* C2H3N5O2 (P212121, #19): r2SCAN+rVV10 electron effective mass for density of states calculations 13 m_0, effective DOS N_c (T = 300 K) 1.2e+21 cm^-3, spacing of the two lowest CBs 0.00 eV, hole effective mass m_h* 10 m_0, hole density-of-states effective mass 11 m_0, effective DOS N_v (T = 300 K) 9.7e+20 cm^-3
* C8H8ClNO (Cc, #9): r2SCAN+rVV10 electron effective mass for density of states calculations 5.3 m_0, effective DOS N_c (T = 300 K) 3.1e+20 cm^-3, spacing of the two lowest CBs 0.00 eV, hole effective mass m_h* 5.3 m_0, hole density-of-states effective mass 6.7 m_0, effective DOS N_v (T = 300 K) 4.3e+20 cm^-3